DFT (PBEsol) run on Ta (Im-3m, cubic), ledge along [001] on the (110)-oriented surface, unreconstructed, one layer high, from the vicinal (310) surface with terraces 4.6 Å wide, for the Ta atom with 13 neighbours within 3.41 Å finished: outward displacement from the bulk site (normal to the vicinal surface) = 0.00 Å, mean change in its bond lengths from the bulk = -0.8 %, centre of its occupied d states (relative to the Fermi level) = -1.85 eV
DFT (r2SCAN) run on ZrO2 (P42/nmc, tetragonal), tetragonal structure, in tension along [001], other stresses relaxed (remark: past the first instability in r2SCAN) finished: strain energy (at 20% tensile strain) = 190.9 meV/atom, strain energy (at 22.5% tensile strain) = 220.8 meV/atom